First-principles data

MoZrHfS6 (P-31c, #163) | vdW-DF-cx (remark: doubtful: the cells may be in different spin or electronic states, so their differences needn't come from the stated change) | density of electronic states g(E) within roughly 0.4 eV on either side of the Fermi level 0.456 states/eV per atom
NbSn2TiSe8 (P3m1, #156), (0001) plane strained biaxially by -3%, remaining dimensions unchanged | r²SCAN+D3(BJ) | density of electronic states g(E) within roughly 0.4 eV on either side of the Fermi level 0.260 states/eV per atom | E_strain 22.02 meV per atom | average in-plane stress (σxx + σyy)/2 (tensile > 0) -5.195 GPa
B4Al2PSb5 (P3m1) | hybrid DFT (HSE06) | density of electronic states g(E) within roughly 0.4 eV on either side of the Fermi level 0.086 states/eV per atom
PtNi3Pd8 (P1, #1), ε_[100] = +1.6%, uniaxial | DFT (r2SCAN) | density of electronic states g(E) within roughly 0.4 eV on either side of the Fermi level 0.951 states/eV per atom | electron spin polarization in an energy window around EF -43.33 % | max. atomic spin moment ms 1.209 μB | E_strain 1.441 meV per atom | uniaxial tensile stress (negative in compression) 1.947 GPa
CuVO3 (Im-3) | DFT (r2SCAN) | density of electronic states g(E) within roughly 0.4 eV on either side of the Fermi level 0.499 states/eV per atom
Ni2La3S6 (I4/mmm, #139), biaxially strained by -1.2% in the (001) plane | optB86b-vdW | density of electronic states g(E) within roughly 0.4 eV on either side of the Fermi level 0.617 states/eV per atom
TiZr2HfTe8 (P2/m, #10), P = 8 GPa | rev-vdW-DF2 | density of electronic states g(E) within roughly 0.4 eV on either side of the Fermi level 0.373 states/eV per atom
MoNbSeTe3 (P-6m2, #187), ε_[1-100] = -0.75%, uniaxial | r²SCAN+rVV10 | density of electronic states g(E) within roughly 0.4 eV on either side of the Fermi level 0.528 states/eV per atom | E_strain 0.527 meV per atom | uniaxial tensile stress (negative in compression) -0.819 GPa
Sb2Ga2PAs3 (F-43m, #216) | AM05 | density of electronic states g(E) within roughly 0.4 eV on either side of the Fermi level 0.528 states/eV per atom
lithium (I4/mmm, #139) | DFT (PBEsol) | density of electronic states g(E) within roughly 0.4 eV on either side of the Fermi level 0.476 states/eV per atom | shear modulus (VRH average) 4.66 GPa | Hill-averaged Young's modulus 12.54 GPa | C11 28.52 GPa | C12 1.53 GPa | C13 11.17 GPa [experiment: Li (bcc, Im-3m): shear modulus = 4.24 GPa (298 K); Li (phase not stated): Young's modulus = 11.5 GPa (83 K, low reliability)]
TaSi6CGe6 (Cm, #8) | SCAN | density of electronic states g(E) within roughly 0.4 eV on either side of the Fermi level 0.287 states/eV per atom
Al9Ag2Cu4 (C2/m, #12), ε_[010] = +0.75%, uniaxial | N12 | density of electronic states g(E) within roughly 0.4 eV on either side of the Fermi level 0.328 states/eV per atom | E_strain 0.236 meV per atom | uniaxial tensile stress (negative in compression) 0.989 GPa